When MgCdHfGeO6 (space group R3) is calculated with r²SCAN, the volume is 11.0 Å3/atom. We ran PBE on Zr6RhCo6In16 (space group Fm-3m) and found that its lattice constant a is 13.08 Å. When ordered GaP0.375As0.625 (space group P2) (-2.25% [100] uniaxial strain, lateral dimensions fixed) is calculated with HSE06@PBE, the calculated band gap is 1.78 eV. When TaSbSe5 (space group I4mm) is calculated with PBEsol, the D(E) averaged from about 0.2 eV below to about 0.2 eV above E_F is 0.431 states/eV per atom.